Relaxed structures from a DFT study of a free-standing 0.68 nm thick (100) film of HfN (Fm-3m); 3 atomic layers

They can include metastable forms, forms that only their symmetry keeps from distorting, and reference structures, such as a clean host or a free molecule. Many lattices were held, and may come from another functional.

A film (3 Hf and 3 N atoms), relaxed in PBEsol:
6
Lattice="3.1866 0 0 0 3.1866 0 0 0 19.5" pbc="T T F"
N 1.593 1.593 7.422
Hf 0 0 7.636
N 0 0 9.75
Hf 1.593 1.593 9.75
Hf 0 0 11.864
N 1.593 1.593 12.078

A film (3 Hf and 3 N atoms), relaxed in r2SCAN:
6
Lattice="3.1866 0 0 0 3.1866 0 0 0 19.5" pbc="T T F"
N 1.593 1.593 7.395
Hf 0 0 7.627
N 0 0 9.75
Hf 1.593 1.593 9.75
Hf 0 0 11.873
N 1.593 1.593 12.105
